Computed values

| Crystal | Symmetry | Case | Functional | Remark | Electronic density of states near the Fermi level (within about 0.4 eV) [states/eV per atom] |
|---|---|---|---|---|---|
| MoNbO₅ | P4/nmm, tetragonal | - | MS0 | - | 0.326 |
| Rh₄Ru | C2/m, monoclinic | neutral Rh vacancy (V_Rh), 30-site supercell | vdW-DF-C09 | - | 1.263 |
| MoNbSSe₃ | Pmm2, orthorhombic | neutral Nb vacancy (V_Nb) (next to 6 Se), 24-site supercell | r2SCAN+D3(BJ) | doubtful: the cell, or its vacuum, may be too small for this result | 0.376 |
| Y3CuAl3 | P-1 | Ge substituting for Al (next to 2 Al), 1 in 12 | DFT (r2SCAN) | - | 0.702 |